Calculated properties

Compound & Space group & System & Theory & Surface energy per unit area [J m⁻²] \\
\hline
YCoSn(100) slab & #62 & 3.6 Å film & r2SCAN & 1.24 \\
IrAl2(001) slab & #63 & 17.8 Å film & PBEsol & 1.93 \\
distrontium cerate (Sr2CeO4) & #55 & (010) surface plane, 15.4 Å film & PET-OMat-S (machine-learned potential) & 0.78 \\
PdCuSn(001) slab & #139 & 20.3 Å film & r²SCAN+SOC & 0.81 \\